DFT results

We ran r2SCAN molecular dynamics on one impact of a neutral 12 eV H atom on bare Si(100)-p(2×2) surface with asymmetric dimers (incidence: normal, impact parameters: 1.79 Å (first-layer Si) and 0.84 Å (Si, 1.4 Å deep), slab temperature: 0 K, depth origin: topmost host atom, positive downward) (remark: one trajectory, not a mean) and found that its slab KE at t = 85.3 fs is 0.29 eV.